Computed values

| Crystal | System | Method | Zero-point correction to the reaction energy (from the separated reactants to the product) [eV] |
|---|---|---|---|
| Si(100)-(2×1), with one F on each dimer atom | etch step (*Si)2(*SiF)GeF + F2(g) → (*Si)2GeF2 + *SiF2 (F2 breaking the Ge-Si dimer bond; Ge in place of the reacting Si atom), 1.18 nm² cell | r2SCAN+rVV10 | 0.07 |